| crystal | case | method | remark | result |
|---|---|---|---|---|
| amorphous Al2O3 with 7.2 OH/nm² | dicarbonyl(methylcyclopentadienyl)(nitrosyl)molybdenum adsorbed on a full inhibitor layer of acetic acid (bound by AcOH + OH* → C2H3O2* + H2O; 5.4 per nm²), 1.11 nm² cell, gas at 10 Pa | transition-state theory on HSE06-D3(BJ)//r2SCAN+rVV10 | not checked against measurements; one patch of a glass that a learned potential made; the reference layer relaxed to a lower form; the slab has a lower form; with estimated vibrations | log10 of the equilibrium fractional coverage by the intact molecule, ignoring reactions (250 °C) -8.6 |
| initially bare Al(111), after adsorbing 10.9 F per nm² | 0.83 nm² cell | r2SCAN+rVV10 | a rebuilt layer, which a real surface needn't reach | mean Bader charge before the modification (surface Al bonded to 1 F of the added atoms) 0.01 e; mean Bader charge after the modification (surface Al bonded to 1 F of the added atoms) 0.45 e; mean length of the intact back bonds to Al before the modification (surface Al bonded to 1 F of the added atoms) 2.836 Å; mean length of the intact back bonds to Al after the modification (surface Al bonded to 1 F of the added atoms) 2.838 Å |
| InGaZnO4 with an amorphous structure | Zn atom (bonded to 4 O; 3.42 Å from the defect) at an O vacancy holding one H (charge +1; as H on metal; the missing O was bonded to 2 In and 1 Zn; nearest metals In at 2.1 Å, In at 2.1 Å, Zn at 2.3 Å, Ga at 2.9 Å and Zn at 3.1 Å) | DFT (r2SCAN) | not checked against measurements; a learned potential made the glass; the structure isn't a minimum in HSE06; without the cell's charged background, about 0.2 eV higher per unit of positive charge; with the core hole its sign may differ | initial-state Zn 1s binding-energy shift (relative to its element's mean in the defect-free film) 0.00 eV; initial-state Zn 1s binding-energy shift (relative to the same atom without the defect) -0.03 eV |
| the gas-phase dissociative ionization e⁻ + tfac → CH3C(O)CHCO + CF3⁺ + 2 e⁻ | parent molecule: the neutral radical of the trifluoroacetylacetonato ligand | r2SCAN-D4//ωB97X-D3(BJ) | not checked against measurements | thermochemical threshold energy at 0 K 10.22 eV |